## Ag₂In(11-20) (space group R3m, #160), 9.1 Å thin film
LDA results
mean distance to the nearest neighbour: 2.756 Å
distance between the film's outermost nuclei: 8.142 Å
shortest distance between two atoms: 2.708 Å

## L12 PdCu₃(111) (space group Pm-3m, #221), 8.6 Å thin film
PBE results
mean distance to the nearest neighbour: 2.597 Å
distance between the film's outermost nuclei: 6.452 Å
shortest distance between two atoms: 2.582 Å

## Ta₆Mo(001) (space group C2/m, #12), 7.2 Å thin film
PBEsol results
mean distance to the nearest neighbour: 2.710 Å
distance between the film's outermost nuclei: 5.855 Å
shortest distance between two atoms: 2.671 Å

## ordered AlSb₀.₅P₀.₅(11-20) (space group R3m, #160), 6.2 Å thin film
PBEsol results
mean distance to the nearest neighbour: 2.425 Å
distance between the film's outermost nuclei: 4.912 Å
shortest distance between two atoms: 2.323 Å